Compound; Symmetry; Case; Theory; Remark; CBM depth below vacuum [eV]
SrRh2O6; P-31m; (11-20) surface, 5.2 Å film; HSE06; doubtful: this k-mesh is coarse for a metal; 4.7